RPBE//r²SCAN+rVV10 gives the reaction N-H* + MgCp2 → N-Mg(C5H5)* + CpH (first ligand exchange) on β-Si$_{3}$N$_{4}$(0001) substrate with reactive-site densities of 6.0 NH$_{2}$/nm² and 6.0 NH/nm² (1.50 nm² cell) (remark: r2SCAN+rVV10 missed its lab check on barriers; a higher saddle may lie on the way; includes a rearrangement after desorption) an overall barrier (largest rise from any state to a later one, desorption included) of 1.93 eV.

RPBE//PBE0-D3(BJ) gives the gas-phase reaction BH2N(C(CH3)(NCH3))(CH3) → CH3NC(CH3)NCH2 + BH3 (remark: the same calculation in ωB97M-V missed its lab check on main-group barriers; the saddle lies below the separated products) an activation enthalpy at 298 K (one step) of 132.0 kJ/mol.

PBEsol gives Ta_2 cluster on the clean α-Al$_{2}$O$_{3}$(0001) surface (lowest form found, unreacted with the surface) (remark: the same calculation in r2SCAN+rVV10 missed its lab check) a binding energy per atom against isolated adatoms (positive if bound) of 1.11 eV, an energy to detach one atom as an isolated adatom of 2.21 eV, an energy per atom relative to the bulk metal of 3.76 eV and a binding energy per atom against free atoms (positive if bound) of 5.17 eV.

r²SCAN ΔSCF on r²SCAN+rVV10 geometries predicts that a C atom (bonded to O and Co; one of 2 alike) of intact adsorbed Co(CO)3(NO) on adsorbate-free Si(100) with buckled Si-Si dimers in a p(2×2) arrangement (coverage 0.85 per nm²) (remark: its lab check passed, but had no case like this; less sure, as electrons probably drifted into a level that the hole pulls down) has a core-level C 1s binding energy (from the vacuum level of the adsorbate-free surface, calibrated to one measured line) of 291.60 eV.

detailed balance with unit sticking on r²SCAN+rVV10//rev-vdW-DF2 gives MoF4 adsorbed on Mo/N-terminated β-Mo2N(001) (remark: the same calculation in rev-vdW-DF2 missed its lab check on binding energies; may include the slab's own magnetism) a log10 of the desorption rate constant in s⁻¹ (200 °C) of -42.2, a log10 of the desorption rate constant in s⁻¹ (300 °C) of -31.3 and a log10 of the desorption rate constant in s⁻¹ (400 °C) of -23.8.

r²SCAN-D4//ωB97X-D3(BJ) predicts that the gas-phase dissociation GeCl3(OEt) → GeCl2(OEt) + Cl (remark: not checked against measurements) has a bond dissociation energy at 0 K of 3.78 eV.

r²SCAN+rVV10//rev-vdW-DF2 predicts that Co adatom bearing a cyclic CCHCHCHCH ligand on Co(0001) (remark: the same calculation in rev-vdW-DF2 missed its lab check) has a formation energy (against Co(s), CH4(g) and H2(g)) of 6.61 eV.

PBE0-D3(BJ) on r²SCAN+rVV10 geometries gives the reaction Si-N + HF → Si-F + H-N of one molecule with one Si-N bond in Si-rich a-SiN:H with 13 at.% H (Si$_{52}$N$_{56}$H$_{16}$ model) (at one 1.75 Å bond picked as typical, with the attacked Si bonded to 4 N, and the leaving N to 3 Si at angles of 118° and 127° to the bond) (remark: not checked against measurements; the glass is a bond-switching model) an energy of the molecule beside the bond before it reacts (relative to the free gas and the empty glass) of -0.56 eV.